Simulation summary

r²SCAN gives SrMoO4 (strontium molybdate) [C2/c] a mean bond length between the Sr site and its 2 nearest neighbours of 2.609 angstrom.